{"compound": "clean p(2×2) Si(100) with tilted (buckled) surface dimers and adsorbed H2", "system": "molecular adsorbate, areal density 0.85 nm⁻²", "method": "ωB97M-V//r2SCAN+rVV10", "remark": "the same calculation in r2SCAN+rVV10 missed its lab check", "adsorption energy (negative if bound) [eV]": -0.10}
{"compound": "indium gallium oxide (amorphous, 1 In per 1 Ga)", "system": "Ga atom (bonded to 4 O; 2.86 Å from the defect) at an O vacancy holding one H (charge -1; as H on metal; the missing O was bonded to 2 In and 1 Ga; nearest metals Ga at 1.7 Å, In at 2.3 Å, In at 2.4 Å, Ga at 3.1 Å and In at 3.2 Å)", "method": "HSE06 on r2SCAN geometries", "remark": "such values missed their lab check; a learned potential made the glass; metals trap two of the electrons, and in HSE06 such forms are almost never as stable as charge +1", "quadrupole coupling C_Q of ⁷¹Ga [MHz]": 21.4}
{"compound": "Ni + Ag system (two neutral atoms in free space)", "system": "b = 0 trajectory on the lowest electronic state found, as a function of relative translational energy", "method": "scalar-relativistic LDA", "remark": "not checked against measurements", "distance of closest approach (at 1 eV) [Å]": 1.757, "distance of closest approach (at 3 eV) [Å]": 1.675, "distance of closest approach (at 10 eV) [Å]": 1.514, "distance of closest approach (at 30 eV) [Å]": 1.313, "distance of closest approach (at 100 eV) [Å]": 1.061, "distance of closest approach (at 300 eV) [Å]": 0.828}
{"compound": "the reaction NH2N* → NHN* + H* on Mo/N-terminated β-Mo2N(001)", "method": "r2SCAN+rVV10//rev-vdW-DF2", "remark": "not checked against measurements", "reaction energy (each species adsorbed separately) [eV]": -0.70}
{"compound": "saddle point for the gas-phase MoF6 + H → MoF5 + HF abstraction reaction", "system": "doublet pathway", "method": "ωB97X-D3(BJ)", "magnitude of the imaginary frequency [cm-1]": 1545, "Mo-H distance (additional bond between the two reactants) [Å]": 2.84, "Mo-H Mayer bond order (additional bond between the two reactants)": 0.20, "total Hirshfeld charge on the first reactant's atoms [e]": -0.11, "net spin population on the first reactant's atoms": 0.35}
{"compound": "amorphous InGaZnO4", "system": "O atom (bonded to 2 In and 2 Ga at 1.86 to 2.34 Å), defect-free, quenched sample 5", "method": "r2SCAN with semicore states", "remark": "such values missed their lab check; a learned potential made the glass", "quadrupole coupling C_Q of ¹⁷O [MHz]": 3.21}
{"compound": "the reaction CH3N(CH3)CH2CN(CH)CH3* → CH3N(CH2)CH2CN(CH)CH3* + H* on Al/Co-terminated CoAl(110)", "method": "harmonic transition-state theory on optB88-vdW//rev-vdW-DF2", "remark": "the same calculation in rev-vdW-DF2 missed its lab check on barriers", "log10 of the forward rate constant in s⁻¹ (200 °C)": 6.0, "log10 of the forward rate constant in s⁻¹ (300 °C)": 7.2, "log10 of the forward rate constant in s⁻¹ (400 °C)": 8.1, "log10 of the backward rate constant in s⁻¹ (300 °C, per site at unit coverages)": 3.3}
{"compound": "wurtzite GaN with Zn on 16.7% of the cation sites and Ta on 8.33% of the cation sites", "system": "stress-free, one quasi-random Ga36Zn8Ta4N48 cell", "method": "r2SCAN+rVV10", "remark": "not checked against measurements", "static permittivity perpendicular to c (at fixed strain)": 10.53, "static permittivity along c (at fixed strain)": 11.79}
{"compound": "previously adsorbate-free (10-10) face of AlN loaded with 2.2 HBr per square nanometer", "system": "cell area 0.93 nm²", "method": "RPBE//r2SCAN+rVV10", "shift of the vacuum level from the unmodified surface (against the potential deep in the slab) [eV]": 0.98}
{"compound": "gas-phase dissociation Mo(C4H6)(CO)⁻ → Mo(CO)⁻ + 1,3-C4H6", "system": "ligand: butadiene", "method": "ωB97M-V//ωB97X-D3(BJ)", "remark": "not checked against measurements; a ground state's spin is unsure; spin-contaminated", "dissociation energy at 0 K [eV]": 2.67}
{"compound": "α-aluminum(III) oxide", "system": "Mo_i, charge 0, atom: Al with 6 O at 1.82 to 2.04 Å, 4.7 Å from the defect", "method": "r2SCAN ΔSCF", "remark": "such values missed their lab check, which had only other elements", "core-level Al 2p binding-energy shift (relative to the perfect crystal) [eV]": 0.32, "initial-state part of the Al 2p shift (relative to the perfect crystal) [eV]": 0.35, "final-state (screening) part of the Al 2p shift (relative to the perfect crystal) [eV]": -0.03}
{"compound": "CH3/NiSi2(111) adlayer system with Si termination", "system": "A = 1.15 nm²", "method": "rev-vdW-DF2", "work function (7.8 per nm²) [eV]": 3.87, "mean Bader charge per adsorbate (7.8 per nm²) [e]": -0.63}